At the r2SCAN meta-GGA level, the point defect Zr_Sr in Pt9Ca2Sr in R-3m (1 in 4) shows a density of states within about 0.4 eV of the Fermi level of 0.573 states/eV per atom. At the AM05 level, CaHf3N in R-3m shows a density of states within about 0.4 eV of the Fermi level of 0.773 states/eV per atom. At the r2SCAN meta-GGA level, the point defect Cu_Co (next to 4 Al and 4 Co) in AlCo3 in Fm-3m (1 in 24) shows a density of states within about 0.4 eV of the Fermi level of 0.791 states/eV per atom, a spin polarisation near the Fermi level of -61.23 %, a net spin moment of the cell of 37.37 μB and a largest spin moment on one atom of 2.056 μB. According to HISS, the point defect Va_Sb⁰ (site 1 of 2) in ordered InAs0.2Sb0.8 in C2/m (30-atom cell) has a density of states within about 0.4 eV of the Fermi level of 0.407 states/eV per atom. According to r2SCAN meta-GGA, Zr substituting for Sc in Sc3RhGa3Si2 in P31m (1 in 9) has a density of states within about 0.4 eV of the Fermi level of 0.333 states/eV per atom. According to r²SCAN+rVV10, the point defect Va_C⁰ (site 1 of 5) in TiHf6C5N2 in Cm (42-atom cell) (remark: doubtful: the average over energy may be far from the value at the Fermi level itself, and can even change the other way) has a density of states within about 0.4 eV of the Fermi level of 0.188 states/eV per atom. At the rev-vdW-DF2 level, the point defect Ga_Pt⁰ in GaNi2Pt in I-4m2 (32-atom cell) shows a density of states within about 0.4 eV of the Fermi level of 0.978 states/eV per atom. At the r²SCAN+SOC level, the point defect Va_Te⁰ (site 2 of 2) in Zr2Te in C2/m (36-atom cell) shows a density of states within about 0.4 eV of the Fermi level of 0.741 states/eV per atom. At the DFT (PBEsol) level, the point defect I_Te (site 1 of 2) in Pt3SSe3Te2 in P1 (1 in 8) shows a density of states within about 0.4 eV of the Fermi level of 0.343 states/eV per atom. According to vdW-DF2, AlZn2MgCa in I-4m2 has a density of states within about 0.4 eV of the Fermi level of 0.499 states/eV per atom. At the r2SCAN meta-GGA level, the point defect Al_Pt (site 4 of 7) in Ni5Pt7Co3Mn in Imm2 (7.14% Al) (remark: doubtful: the cell isn't fully relaxed) shows a density of states within about 0.4 eV of the Fermi level of 0.759 states/eV per atom, a spin polarisation near the Fermi level of -52.73 %, a net spin moment of the cell of 32.38 μB and a largest spin moment on one atom of 3.660 μB. According to DFT-LDA, NiPtGe in P4/nmm has a density of states within about 0.4 eV of the Fermi level of 0.239 states/eV per atom.